First-principles data

Cr<sub>5</sub>Te<sub>4</sub>Se<sub>4</sub> [C2/m, #12], I dopant on a Te site, 1 in 8; HSE06 hybrid DFT; average DOS within approximately ±0.4 eV of the Fermi level: 0.191 states/eV per atom; spin polarization around the Fermi energy: 48.11 %; total magnetic moment per cell: 29.31 μB; largest atomic spin magnetic moment: 3.384 μB
SmCoSb2 [P4/nmm], neutral Co vacancy, 32-atom cell; DFT (PBEsol); average DOS within approximately ±0.4 eV of the Fermi level: 2.376 states/eV per atom; spin polarization around the Fermi energy: 74.06 %; total magnetic moment per cell: 49.3 μB; largest atomic spin magnetic moment: 5.559 μB
Mg4Pt5Al [P4/mmm], Zn substituting for Al, 1 in 4; r2SCAN+SOC; average DOS within approximately ±0.4 eV of the Fermi level: 0.236 states/eV per atom
Ba<sub>3</sub>MgY<sub>3</sub>Se<sub>8</sub> [R-3m, #166], P dopant on a Se site (6-fold site), 1 in 16; HSE12s; average DOS within approximately ±0.4 eV of the Fermi level: 0.154 states/eV per atom